Computed values

- trigonal La₆Ge₂RuS₁₄ (space group No. 143), Hᵢ defect: r2SCAN, against HSE06's band edges donor ionization energy 1.08 eV, acceptor transition level relative to the valence band maximum 1.13 eV, ionization energy of the deepest defect level, measured from the nearer band edge 1.08 eV, defect formation energy of the +1 hydrogen interstitial at the valence band edge with respect to gaseous H₂ 0.38 eV
- orthorhombic MgSb₂S₄ (space group No. 62), Sn_{Sb} defect: r2SCAN+rVV10, against HSE06's band edges donor ionization energy 1.20 eV, acceptor transition level relative to the valence band maximum 0.74 eV, ionization energy of the deepest defect level, measured from the nearer band edge 0.74 eV
- monoclinic barium platinum zirconium sulfide Ba₃PtZrS₆ (space group No. 9), K_{Ba} defect: r2SCAN, against HSE06's band edges donor ionization energy 1.98 eV, acceptor transition level relative to the valence band maximum 0.59 eV, ionization energy of the deepest defect level, measured from the nearer band edge 0.59 eV, acceptor-related emission peak energy 1.67 eV, defect capture barrier Eb (classical) 1.61 eV
- chrysoberyl (Al₂BeO₄), Hᵢ defect: r2SCAN, against HSE06's band edges donor ionization energy 2.79 eV, acceptor transition level relative to the valence band maximum 5.53 eV, ionization energy of the deepest defect level, measured from the nearer band edge 2.79 eV, defect formation energy of the +1 hydrogen interstitial at the valence band edge with respect to gaseous H₂ -1.66 eV
- orthorhombic cadmium zinc telluride CdZnTe₂ (space group No. 33), Hᵢ defect: r2SCAN, against HSE06's band edges donor ionization energy 0.81 eV, ionization energy of the deepest defect level, measured from the nearer band edge 0.81 eV, acceptor transition level relative to the valence band maximum 1.04 eV, formation energy of interstitial H⁺ with the Fermi level at the valence band maximum 1.11 eV
- hexachlorobenzene (C₆Cl₆), B_{C} defect: r2SCAN+rVV10, against HSE06's band edges donor ionization energy 4.33 eV, acceptor transition level relative to the valence band maximum 2.22 eV, ionization energy of the deepest defect level, measured from the nearer band edge 2.22 eV, acceptor-related emission peak energy 2.09 eV, defect capture barrier Eb (classical) 7.17 eV
- orthorhombic Cu₂Rb₂TeS (space group No. 59), Ni_{Cu} defect: r2SCAN, against HSE06's band edges donor ionization energy 2.13 eV, acceptor transition level relative to the valence band maximum 1.86 eV, ionization energy of the deepest defect level, measured from the nearer band edge 0.68 eV, acceptor-related emission peak energy 1.53 eV, defect capture barrier Eb (classical) 1.76 eV
- orthorhombic scandium molybdenum boride ScMoB₄ (space group No. 55), Hᵢ defect: a hydrogen-like model (on r2SCAN+rVV10's band mass) (remark: a hydrogen-like estimate) donor ionization energy 0.00 eV, ionization energy of the deepest defect level, measured from the nearer band edge 0.00 eV
- tetragonal TaOBr₃ (space group No. 136), N_{O} defect: r2SCAN+rVV10, against HSE06's band edges donor ionization energy 2.13 eV, acceptor transition level relative to the valence band maximum 1.17 eV, ionization energy of the deepest defect level, measured from the nearer band edge 1.17 eV, acceptor-related emission peak energy 1.43 eV, defect capture barrier Eb (classical) 0.65 eV
- chalcopyrite ZnSiN₂, Clᵢ defect: r2SCAN, against HSE06's band edges donor ionization energy 1.36 eV, acceptor transition level relative to the valence band maximum 3.23 eV, ionization energy of the deepest defect level, measured from the nearer band edge 1.36 eV
- CsGeOF (space group Pna21), Ga on Ge's site: r2SCAN, against HSE06's band edges donor ionization energy 2.42 eV, acceptor transition level relative to the valence band maximum 1.89 eV, ionization energy of the deepest defect level, measured from the nearer band edge 1.89 eV
- α-GaCuO₂, Hᵢ defect: r2SCAN, against HSE06's band edges donor ionization energy 1.23 eV, acceptor transition level relative to the valence band maximum 2.37 eV, ionization energy of the deepest defect level, measured from the nearer band edge 1.22 eV, formation energy of interstitial H⁺ with the Fermi level at the valence band maximum 0.36 eV
- tetragonal strontium calcium oxide SrCaO₂ (space group No. 141), Ruᵢ defect: r2SCAN, against HSE06's band edges donor ionization energy 1.88 eV, acceptor transition level relative to the valence band maximum 3.36 eV, ionization energy of the deepest defect level, measured from the nearer band edge 2.28 eV
- trigonal TiAl₂La₂SrO₉ (space group No. 158), Agᵢ defect: r2SCAN, against HSE06's band edges donor ionization energy 0.68 eV, ionization energy of the deepest defect level, measured from the nearer band edge 1.76 eV
- Sn3O4F4 (space group P-4m2), interstitial Li: a hydrogen-like model (on r2SCAN+rVV10's band mass) (remark: a hydrogen-like estimate) donor ionization energy 0.05 eV, ionization energy of the deepest defect level, measured from the nearer band edge 0.05 eV
- rhombohedral ZnY₃PO₃F₂ (space group No. 166), Hᵢ defect: r2SCAN, against HSE06's band edges donor ionization energy 2.13 eV, acceptor transition level relative to the valence band maximum 0.13 eV, ionization energy of the deepest defect level, measured from the nearer band edge 0.13 eV, formation energy of interstitial H⁺ with the Fermi level at the valence band maximum 1.46 eV
- InGaAl2N4 (space group I-4), Be on Al's site: r2SCAN, against HSE06's band edges donor ionization energy 3.05 eV, acceptor transition level relative to the valence band maximum 1.02 eV, ionization energy of the deepest defect level, measured from the nearer band edge 1.02 eV
- cubic Zn₄Se₃S (space group No. 215), Hᵢ defect: r2SCAN, against HSE06's band edges donor ionization energy 0.78 eV, ionization energy of the deepest defect level, measured from the nearer band edge 0.78 eV, acceptor transition level relative to the valence band maximum 1.80 eV, formation energy of interstitial H⁺ with the Fermi level at the valence band maximum 0.54 eV
- monoclinic neodymium beryllium oxide Nd₂Be₂O₅ (space group No. 15), Hᵢ defect: r2SCAN, against HSE06's band edges (remark: 4f levels left out) donor ionization energy 1.91 eV, acceptor transition level relative to the valence band maximum 3.74 eV, ionization energy of the deepest defect level, measured from the nearer band edge 1.91 eV, defect formation energy of the +1 hydrogen interstitial at the valence band edge with respect to gaseous H₂ -2.15 eV
- orthorhombic Na₃SbO (space group No. 36), Hᵢ defect: r2SCAN+rVV10, against HSE06's band edges donor ionization energy 0.83 eV, acceptor transition level relative to the valence band maximum 0.59 eV, ionization energy of the deepest defect level, measured from the nearer band edge 0.59 eV, formation energy of interstitial H⁺ with the Fermi level at the valence band maximum 0.83 eV
- Cu3POSe3 (space group Cm), interstitial H: r2SCAN, against HSE06's band edges donor ionization energy 0.83 eV, ionization energy of the deepest defect level, measured from the nearer band edge 0.44 eV, acceptor transition level relative to the valence band maximum 0.44 eV, formation energy of interstitial H⁺ with the Fermi level at the valence band maximum 1.00 eV
- rhombohedral HfGaLaBaO₆ (space group No. 146), Cuᵢ defect: r2SCAN, against HSE06's band edges donor ionization energy 1.74 eV, acceptor transition level relative to the valence band maximum 4.44 eV, ionization energy of the deepest defect level, measured from the nearer band edge 2.34 eV
- hexagonal indium gallium sulfide InGaS₃ (space group No. 169), Zn_{Ga} defect: r2SCAN, against HSE06's band edges donor ionization energy 2.24 eV, ionization energy of the deepest defect level, measured from the nearer band edge 0.92 eV, dopant acceptor ionization energy EA − EV 0.92 eV
- orthorhombic HfCaO₃, Cuᵢ defect: r2SCAN, against HSE06's band edges donor ionization energy 1.08 eV, acceptor transition level relative to the valence band maximum 5.07 eV, ionization energy of the deepest defect level, measured from the nearer band edge 2.04 eV